formula & space group & theory & result \\
\hline
Ba$_2$AtBr$_3$ & P$\bar{4}$m2, No. 115 & HSE & computed least direct gap 4.82 eV; computed band gap with spin-orbit coupling 4.09 eV; computed least direct gap with spin-orbit coupling 4.18 eV \\
C15 V$_2$Ta & - & r²SCAN & absorption of a small sphere in water (400 to 700 nm) 9.2 μm²/μm³; absorption of a small sphere in water (700 to 1350 nm) 3.2 μm²/μm³ \\
ZnAg$_2$Sc$_3$ & P4/mmm, No. 123 & r²SCAN & reflectance (450 nm) 41 %; reflectance (550 nm) 38 %; reflectance (633 nm) 47 %; reflectance (650 nm) 49 % \\
NH$_5$VBP$_2$O$_9$ & P2$_1$/c, No. 14 & r2SCAN+U & Curie Weiss temperature -4.8 K \\